DFT results

| Crystal | Symmetry | System | Method | Remark | Overall energy of reaction per atom etched [eV] |
|---|---|---|---|---|---|
| bulk HfO2 | P21/c | etch reaction HfO2(s) + 4 Hacac(g) → Hf(acac)4(g) + 2 H2O(g) | ωB97M-V//r2SCAN+rVV10 | only r2SCAN+rVV10 has a lab check's verdict | -0.21 |
| (110) facet of MgF2 | - | reaction Mg* + 2 F* + 2 HNMe2(g) → Mg vacancy + Mg(NMe2)2(g) + 2 HF(g) at a top Mg atom (originally bonded to 5 F), periodic surface cell, 1.58 nm² in area | rev-vdW-DF2//r2SCAN+rVV10 | r2SCAN+rVV10 missed its lab check on which materials etch | 8.24 |
| fluorine-passivated β-Ga2O3(010) with 11.6 fluorine atoms per nm² | - | reaction Ga* + 3 F* + 2 H2O(g) → Ga vacancy + GaF(OH)2(g) + 2 HF(g) at a top Ga atom (originally bonded to 3 F and 2 O), periodic surface cell, 1.37 nm² in area | rev-vdW-DF2//r2SCAN+rVV10 | r2SCAN+rVV10 missed its lab check on which materials etch; the surface is metastable, as it has a lower form | 4.32 |
| five-coordinate site of ScF3(100) | - | reaction Sc* + 3 F* + 2 Sn(acac)2(g) → Sc vacancy + ScF(acac)2(g) + 2 SnF(acac)(g) at a top Sc atom (originally bonded to 5 F), periodic surface cell, 1.62 nm² in area | RPBE//r2SCAN+rVV10 | r2SCAN+rVV10 missed its lab check on which materials etch; the vacancy's form may be peculiar to r2SCAN+rVV10 | 2.84 |
| (01-12) facet of InF3 | - | reaction In* + 3 F* + 2 H2(g) → In vacancy + InH2F(g) + 2 HF(g) at a top In atom (originally bonded to 6 F), periodic surface cell, 1.17 nm² in area | r2SCAN+rVV10 | this method missed its lab check on which materials etch | 5.66 |
| PbF2(111) in the β phase | - | reaction Pb* + 2 F* + CH4(g) → Pb vacancy + PbF(CH3)(g) + HF(g) at a top Pb atom (originally bonded to 7 F), periodic surface cell, 1.35 nm² in area | rev-vdW-DF2//r2SCAN+rVV10 | r2SCAN+rVV10 missed its lab check on which materials etch; the vacancy's form may be peculiar to r2SCAN+rVV10 | 4.89 |
| bulk SnF4 | I4/mmm | etch reaction SnF4(s) + 2 HNMe2(g) → SnF2(NMe2)2(g) + 2 HF(g) | rev-vdW-DF2//r2SCAN+rVV10 | only r2SCAN+rVV10 has a lab check's verdict | 2.17 |
| crystalline CoO | Fm-3m | etch reaction CoO(s) + 2 HCOOH(g) → Co(HCOO)2(g) + H2O(g) | HSE06-D3(BJ)//r2SCAN+rVV10 | only r2SCAN+rVV10 has a lab check's verdict | 0.99 |
| crystalline HfF4 | C2/c | etch reaction HfF4(s) + 2 HCOOH(g) → HfF2(HCOO)2(g) + 2 HF(g) | HSE06-D3(BJ)//r2SCAN+rVV10 | only r2SCAN+rVV10 has a lab check's verdict | 2.72 |
| crystalline NiCl2 | R-3m | etch reaction NiCl2(s) + 2 pyridine(g) → NiCl2(py)2(g) (py = pyridine) | rev-vdW-DF2//r2SCAN+rVV10 | only r2SCAN+rVV10 has a lab check's verdict; a structure isn't fully relaxed; another spin state is close in energy | -0.17 |
| fluorinated (111) surface of cubic bixbyite In2O3, 3.4 F atoms/nm² | - | reaction In* + 3 F* + CO(g) → In vacancy + InF3(CO)(g) at a top In atom (originally bonded to 3 O and 3 F), periodic surface cell, 1.78 nm² in area | ωB97M-V//r2SCAN+rVV10 | not checked against measurements | 6.19 |
| HfF4(100) with one added HfF4 unit | - | reaction Hf* + 4 F* + 3 SiBr4(g) → HfFBr3(g) + 3 SiFBr3(g) at the added Hf atom (originally bonded to 6 F), 1.52 nm² cell | ωB97M-V//r2SCAN+rVV10 | r2SCAN+rVV10 missed its lab check on which materials etch | 1.13 |